Computed values

(0 1 0) Bi3SbS2Te4 surface (space group Cm), film 8.5 angstroms in thickness
functional: DFT-LDA
mean distance to the closest neighbouring atom: 2.707 Å
film thickness (nucleus to nucleus): 6.743 Å
shortest interatomic distance: 2.462 Å

MnS, (001) slab, ≈12 Å thick, Mn → Fe substitution at the outermost Mn sites
functional: DFT (PBEsol)
mean distance to the closest neighbouring atom: 2.360 Å
vertical height h between the lowest and highest atoms: 9.937 Å
shortest interatomic distance between a substituted site and the remainder of the film: 2.292 Å

Ta2NbC3 (space group I4/mmm), (001) surface, 6.7 Å film
functional: DFT (PBEsol)
mean distance to the closest neighbouring atom: 2.152 Å
film thickness (nucleus to nucleus): 4.631 Å
shortest interatomic distance: 2.073 Å

1T-SnSe2, atomically thin sheet, layer count 5
functional: PBE+D3(BJ)
mean distance to the closest neighbouring atom: 2.731 Å
vertical height h between the lowest and highest atoms: 27.25 Å
mean layer spacing: 6.015 Å